PBE run on orthorhombic ordered Ba0.5Sr0.5ZrO3 [Imm2] (remark: doubtful: it includes the strain energy of another functional's geometry) finished: ΔE_mix vs. Imma SrZrO3 and Imma BaZrO3 = 8.978 meV atom⁻¹